Calculated properties

Compound & Symmetry & System & Theory & Result \\
\hline
RbK2Au3Sb2 & R-3m & start: r²SCAN & G0W0 from r2SCAN & minimum over k of Ec(k) − Ev(k) in r2SCAN-based G0W0 1.58 eV; direct QP gap minus fundamental QP gap (G_0W_0 from r2SCAN) 0.00 eV \\
CaGeSe2 & Pm & - & r2SCAN+rVV10, averaged at 300 K & mean hole effective mass mh* 0.36 m_e \\
SrBaS2 & R-3m, No. 166 & temperature: 300, carriers: electrons, doping: 19 & AMSET in r2SCAN with spin-orbit coupling & μe (AMSET, 300 K) 27 cm² V⁻¹ s⁻¹; S (AMSET, ne = 10¹⁹ cm⁻³, T = 300 K) -283 μV K⁻¹; peak n-type thermoelectric power factor S²σ at room temperature from AMSET 19.2 μW/(cm K²) \\
Hg2As2O7 & C2/c, No. 15 & - & DFT-r2SCAN & mass per unit volume 6.97 g/cc; cohesive energy Ec 3.40 eV per atom \\